Q: What does HSE06 hybrid DFT give for orthorhombic Zr$_3$Ga$_3$Al$_2$ (Pmmm, orthorhombic) (under biaxial strain of +1.5% in the (100) plane, other dimensions fixed)?
A: The calculated energy band gap is 0.00 eV.

Task: estimate the HISS result for Hf3Zr3Ta2N2 (Fmmm) (on the lattice of Zr3Ti3Ta2N2).
Answer: calculated energy band gap 0.00 eV

Task: estimate the SOGGA result for tetragonal Mn$_2$FeAl$_3$ (P4/mmm, tetragonal) (+2% (001) biaxial strain).
Answer: calculated energy band gap 0.00 eV

Task: estimate the HSE06 hybrid DFT result for B2 RuGa (Pm-3m) (+1.5% biaxial strain in the (001) plane, other dimensions held).
Answer: calculated energy band gap 0.00 eV

Q: What does GLLB-SC give for tetragonal CaC$_2$ (I4/mmm, tetragonal) (-2.4% (110) biaxial strain)?
A: The calculated energy band gap is 2.69 eV.

Q: What does HSE06 hybrid DFT give for hexagonal MgZnSi (P6$_3$/mmc, hexagonal)?
A: The calculated energy band gap is 0.00 eV.

Q: What does HSE06+D3 give for tetragonal CSe$_2$ (P4$_2$/mnm, tetragonal)?
A: The calculated energy band gap is 3.23 eV.

Task: estimate the DFT-LDA result for TiWMo2Si2Ge6 (Imm2, orthorhombic).
Answer: calculated energy band gap 0.00 eV

Q: What does HSE06 hybrid DFT give for Li2RhGa (F-43m) (-2.4% biaxial strain in the (001) plane)?
A: The calculated energy band gap is 0.00 eV.

Q: What does HSE06 hybrid DFT give for monoclinic K$_3$RhClF$_5$ (Cm, monoclinic)?
A: The calculated energy band gap is 4.29 eV.

Task: estimate the HSE06 hybrid DFT result for rock-salt CdTe (-1.5% (110) biaxial strain).
Answer: calculated energy band gap 0.00 eV
Experimentally, unstrained CdTe (F-43m) has a band gap of 1.45 eV (bulk).

Q: What does HSE12s+SOC give for trigonal ordered ZrSe$_{1.2}$Te$_{0.8}$ (P-3m1, trigonal)?
A: The calculated energy band gap is 0.00 eV.